## Bi5Ru2O12 [C2/m, #12], (20-1) facet
r2SCAN meta-GGA results
surface energy per unit area: 0.45 J m-2

## V2AlN [P63/mmc], (10-11) surface
r2SCAN+rVV10 results
surface energy per unit area: 2.33 J m-2

## ThTi2O6 [C2/m], (010) surface
r2SCAN meta-GGA results
surface energy per unit area: 1.02 J m-2

## cubic KTO, (210) facet
r2SCAN meta-GGA results
surface energy per unit area: 1.21 J m-2

## NiCuBi2 [P-3m1], (10-11) surface, no spin
r2SCAN meta-GGA results
surface energy per unit area: 0.78 J m-2

## ordered GaAs0.25P0.75 [Amm2, #38], (124) facet
r2SCAN+rVV10 results
surface energy per unit area: 1.00 J m-2

## Zr2MnFe3 [R-3m, #166], (10-14) facet
r2SCAN meta-GGA results
surface energy per unit area: 2.35 J m-2

## ilmenite-type manganese metastannate, (0001) facet
r2SCAN+U+rVV10 results
surface energy per unit area: 0.95 J m-2